Task: estimate the vdW-DF-C09 result for GeS (space group Cmcm).
Answer: density of states within about 0.2 eV of the Fermi level 0.090 states/eV per atom

Q: What does AM05 give for CdSiN2 (space group #166) (cell parameters taken from CdCN2)?
A: The density of states within about 0.2 eV of the Fermi level is 0.166 states/eV per atom and the mean Fermi velocity is 3.117 10⁵ m/s.

Q: What does hybrid DFT (HSE06) give for Ti2TaPb (space group #123)?
A: The density of states within about 0.2 eV of the Fermi level is 0.423 states/eV per atom and the mean Fermi velocity is 5.579 10⁵ m/s.

Q: What does r2SCAN-L give for ZrTiAg (space group #129)?
A: The density of states within about 0.2 eV of the Fermi level is 0.693 states/eV per atom.

Q: What does DFT-PBEsol give for BaAsSi (space group #187)?
A: The density of states within about 0.2 eV of the Fermi level is 0.501 states/eV per atom, the mean Fermi velocity is 6.398 10⁵ m/s, the Drude plasma energy (mean over directions) is 4.996 eV, the Drude plasma energy (in the basal plane) is 5.615 eV, the Drude plasma energy (along c) is 3.437 eV and the resistivity times mean free path, ρλ (mean over directions) is 15.34 10⁻¹⁶ Ω m².

Task: estimate the HISS result for Hf3BC3 (space group #123).
Answer: density of states within about 0.2 eV of the Fermi level 0.136 states/eV per atom

Q: What does SG4 give for LaCd (space group #63)?
A: The density of states within about 0.2 eV of the Fermi level is 0.997 states/eV per atom, the mean Fermi velocity is 3.489 10⁵ m/s, the shear modulus (Hill average) is 17.30 GPa, the Young's modulus (Hill average) is 45.22 GPa, the Poisson's ratio (Hill average) is 0.307 and the longitudinal speed of sound in a polycrystal is 2.897 km/s.

Task: estimate the optB86b-vdW result for TaNi5 (space group #189) (uniaxial strain ∥ [0001]: -3%) (remark: doubtful: the average over energy may be far from the value at the Fermi level itself, and can even change the other way).
Answer: density of states within about 0.2 eV of the Fermi level 0.737 states/eV per atom

Q: What does rev-vdW-DF2 give for Ta2NbRe (space group #225)?
A: The density of states within about 0.2 eV of the Fermi level is 0.747 states/eV per atom and the mean Fermi velocity is 6.333 10⁵ m/s.

Task: estimate the hybrid DFT (HSE06) result for Sc2NbZn (space group P4/mmm).
Answer: density of states within about 0.2 eV of the Fermi level 0.586 states/eV per atom and mean Fermi velocity 3.950 10⁵ m/s

Q: What does optB88-vdW give for Ru2Ag (space group #155)?
A: The density of states within about 0.2 eV of the Fermi level is 1.537 states/eV per atom.

Task: estimate the r2SCAN+SOC result for Sc4IrAg3 (space group #123).
Answer: density of states within about 0.2 eV of the Fermi level 0.735 states/eV per atom

Q: What does DFT (LDA) give for Pd2In3 (space group #164) (uniaxial strain ∥ [0001]: +2.4%)?
A: The density of states within about 0.2 eV of the Fermi level is 0.303 states/eV per atom.

Q: What does r2SCAN+SOC give for VCuAl2 (space group #123)?
A: The density of states within about 0.2 eV of the Fermi level is 0.364 states/eV per atom and the mean Fermi velocity is 4.123 10⁵ m/s.

Task: estimate the WC result for Nb2Ru3Co (space group #166).
Answer: density of states within about 0.2 eV of the Fermi level 1.213 states/eV per atom

Task: estimate the BLYP result for CoGe2 (space group #225).
Answer: density of states within about 0.2 eV of the Fermi level 0.461 states/eV per atom and mean Fermi velocity 5.962 10⁵ m/s

Q: What does HSE12s give for NbO (space group #221) (uniaxial strain ∥ [111]: +1%)?
A: The density of states within about 0.2 eV of the Fermi level is 0.215 states/eV per atom, the energy relative to the unstrained cell is 1.388 meV/atom and the uniaxial stress, positive in tension is 3.671 GPa.

Q: What does MVS give for L12 MnNi3 (uniaxial strain ∥ [110]: -1%)?
A: The density of states within about 0.2 eV of the Fermi level is 0.715 states/eV per atom, the mean Fermi velocity is 3.563 10⁵ m/s, the spin polarisation near the Fermi level is -56.24 % and the largest spin moment on one atom is 3.556 μB.
Experimentally, unstrained MnNi3 (Pm-3m) has an ordered moment of 3.18 μB (powder, for Mn, ordered, W = 0.905, neutron diffraction).

Q: What does mBEEF give for KNi2Se2 (space group #139) (8 GPa)?
A: The density of states within about 0.2 eV of the Fermi level is 0.917 states/eV per atom.

Task: estimate the DFT (r2SCAN) result for W5Ru3 (space group #123).
Answer: density of states within about 0.2 eV of the Fermi level 1.242 states/eV per atom

Q: What does LAK give for LaAuGa3 (space group I4mm) (on the lattice of LaNiGa3)?
A: The density of states within about 0.2 eV of the Fermi level is 0.252 states/eV per atom.

Q: What does SCAN give for Pt5InSi (space group #123)?
A: The density of states within about 0.2 eV of the Fermi level is 0.408 states/eV per atom.

Task: estimate the BEEF-vdW result for Ti4Cd3Hg (space group #139).
Answer: density of states within about 0.2 eV of the Fermi level 0.786 states/eV per atom, spin polarisation near the Fermi level 16.13 % and largest spin moment on one atom 0.794 μB

Task: estimate the HSEsol+SOC result for Ti2WNi (space group #225) (uniaxial strain ∥ [001]: +1.5%).
Answer: density of states within about 0.2 eV of the Fermi level 0.306 states/eV per atom, mean Fermi velocity 3.512 10⁵ m/s, energy relative to the unstrained cell 2.437 meV/atom and uniaxial stress, positive in tension 3.751 GPa

Task: estimate the SCAN+rVV10 result for CaTiZnGa (space group #216).
Answer: density of states within about 0.2 eV of the Fermi level 0.661 states/eV per atom, mean Fermi velocity 2.703 10⁵ m/s, spin polarisation near the Fermi level 48.62 % and largest spin moment on one atom 0.982 μB

Task: estimate the HISS result for AgAuTe2 (space group C2/m) (remark: doubtful: it relaxed to a cell whose proportions differ from the given one's by over 8%).
Answer: density of states within about 0.2 eV of the Fermi level 0.102 states/eV per atom

Task: estimate the hybrid DFT (HSE06) result for Ba4PO (space group #10).
Answer: density of states within about 0.2 eV of the Fermi level 0.662 states/eV per atom

Task: estimate the DFT (LDA) result for HfRu2P2 (space group I4/mmm).
Answer: density of states within about 0.2 eV of the Fermi level 0.347 states/eV per atom

Q: What does DFT (LDA) give for CuAl3 (space group P4/nmm)?
A: The density of states within about 0.2 eV of the Fermi level is 0.328 states/eV per atom.

Q: What does vdW-DF give for Hf2ZrN (space group #65)?
A: The density of states within about 0.2 eV of the Fermi level is 0.486 states/eV per atom and the mean Fermi velocity is 3.718 10⁵ m/s.

Task: estimate the mBEEF result for TaNbMoRh (space group #216).
Answer: density of states within about 0.2 eV of the Fermi level 0.946 states/eV per atom and mean Fermi velocity 3.633 10⁵ m/s

Task: estimate the HSEsol result for Co2InGe2 (space group #164).
Answer: density of states within about 0.2 eV of the Fermi level 0.234 states/eV per atom